| Crystal | Space group | Theory | Bulk modulus [GPa] |
|---|---|---|---|
| AlPd$_2$Sr | P6$_3$/mmc | DFT (r2SCAN) | 61 |